DFT results

gas-phase reaction of Ru(CH₂CHCH₂)₂ with H₂O giving the oxidative-addition product RuH(CH₂CHCH₂)₂(OH); ωB97X-D3(BJ); Hirshfeld atomic charge q(Ru) in the product 0.45 e